According to rVV10, lead ruthenium oxide (PbRuO3) [P2_1/m] (at 6 GPa) (remark: doubtful: the gap is so narrow that the bands may be inverted) has a mean electron effective mass of 2.86 electron masses.
At the r²SCAN level, In4GaScP6 [Pmm2] shows a mean electron effective mass of 0.19 electron masses.
According to HSE06, gold silver antimonide (AuAg2Sb4) [C2/m] has a volume of 24.9 Å³ per atom.
At the PBEsol level, TeSe [P1] shows a formation energy of -0.02 eV per atom.
At the r²SCAN level, BaLi2HfSe4 [I-42m] shows a mean electron effective mass of 0.85 electron masses.
According to r²SCAN, Ni2GeO4 [Fd-3m] has a bulk modulus of 211 GPa. Experiment gives it a bulk modulus of 203 GPa.
At the PET-MAD-S 1.6 (machine-learned potential) level, lead mercury telluride (Pb3HgTe4) [R-3m] shows a volume of 33.5 Å³ per atom.
At the MS-PBEl level, HfPdCdAl intermetallic [F-43m] shows a formation energy of -0.41 eV per atom.
According to r²SCAN, indium nitride (InN) [F-43m] (+4.5% shear strain between [110] and [001]) has a mean distance to the nearest neighbour of 2.155 Å, a shortest distance from In to its first shell of neighbours of 2.155 Å and a longest distance from In to its first shell of neighbours of 2.177 Å.
At the PBEsol level, La2Lu2In2O [I4/mmm] shows a lowest optical phonon at the zone centre (negative if imaginary) of 68.65 cm⁻¹.
At the MACE-MPA-0 (machine-learned potential) level, silver aluminum tin telluride (AgAlSnTe4) [I-4] shows a formation energy of -0.30 eV per atom.
At the PBEsol level, LaInHgTe3 [Cmcm] shows a mean electron effective mass of 0.35 electron masses.
At the LDA level, AuZn2Sn intermetallic [P4/mmm] shows an elastic constant C44 of 2.97 GPa.
According to r2SCAN+SOC, yttrium copper selenide (Y3CuSe6) [P-1] has a density of states within about 0.2 eV of the Fermi level of 0.183 states/eV per atom.
At the MACE-MPA-0 (machine-learned potential) level, MgRuAgIn intermetallic [P-42m] shows a shear modulus (Hill average) of 41.22 GPa, a Young's modulus (Hill average) of 109.0 GPa, an elastic constant C11 of 127.8 GPa, an elastic constant C12 of 91.87 GPa, an elastic constant C13 of 85.39 GPa and an elastic constant C33 of 137.6 GPa.
According to LDA, Co4AgAl5 intermetallic [P4/mmm] has a net magnetic moment of 0.00 μB per atom.